First-principles data

NaAuF6 (R-3m), at 1.5 GPa by DFT (r2SCAN) → volume 12.9 Å^3/atom
Y-Pd-Ag compound Y₃PdAg₂ (P4/mmm), P = 1.5 GPa by hybrid DFT (HSE06) → volume 22.9 Å^3/atom